MACE-MPA-0+D3(BJ) (machine-learned potential) run on K2Sn2AsSb(11-20) surface [#156], 4.3 Å thick film finished: surface energy = 0.51 J/m²
r²SCAN run on Pt8Ge3Si5 [#8] finished: lattice constant a = 11.36 Å, lattice constant b = 7.301 Å, lattice constant c = 8.273 Å
r²SCAN run on InGa5P6 [#156] finished: lattice constant a = 3.892 Å, lattice constant c = 19.33 Å
PBE run on Al3Ga2N5 [#166], Mg atom occupying a Ga lattice site (MgGa), with 25% magnesium finished: lattice constant a = 2.935 Å, lattice constant c = 36.27 Å, mean distance from the doped site to its 6 nearest neighbours = 2.187 Å, change in volume per atom = 0.772 %
PBEsol0 run on Ba4Ti2PtO10 [#64], neutral O-site vacancy (VO) (next to 2 Ti), 34-atom supercell (remark: doubtful: the moment doesn't fit the electron count, so bands are partly filled on this k-mesh) finished: calculated widest gap near the Fermi level = 2.249 eV, calculated gap between filled and empty levels = 0.000 eV, net spin moment of the cell = 1 μB, largest spin moment on one atom = 0.242 μB
LDA run on CoAlO3(10-11) surface [#148], 7.9 Å thick film finished: surface energy = 3.04 J/m²
r²SCAN+D4 run on Al3GaP4 [#215], neutral Al-site vacancy (VAl), 32-atom supercell (remark: doubtful) finished: calculated widest gap near the Fermi level = 1.132 eV
LAK run on Ga4SbAs2P [P-42m] finished: energy of formation = -0.41 eV per atom
PBEsol run on Fe3CoF8 [#65], neutral interstitial H atom (H_i), 24-atom supercell (remark: doubtful: the moment doesn't fit the electron count, so bands are partly filled on this k-mesh) finished: net spin moment of the cell = 2.787 μB, largest spin moment on one atom = 3.566 μB
r²SCAN+D3(BJ) run on WSSe [#164], 2D sheet, 4 monolayers finished: hole mass (harmonic mean over directions) = 0.680 m_e
PET-MAD-S 1.6 (machine-learned potential) run on ZrCuSiAs [P4/nmm], (100) surface, 9.1 Å film finished: surface energy = 1.77 J/m²
PBEsol run on MgSn5O6, sheet (remark: doubtful) finished: electron affinity = 2.80 eV
PBEsol run on NbS2 [P42/mnm], (100) surface, 9.0 Å film finished: surface energy = 0.60 J/m²
PBEsol run on rock-salt TiN [Fm-3m], (110) surface, 7.4 Å film finished: work function = 3.12 eV [experimental value: TiN (Fm-3m): work function = 4.7 eV]
PBE run on BN(110) surface [#216], 9.0 Å thick film finished: ionization potential = 6.66 eV
PBE run on InAl3As4 [#215], Mg atom occupying an Al lattice site (MgAl), substitution level 1/12 (remark: doubtful) finished: substitution energy = 0.62 eV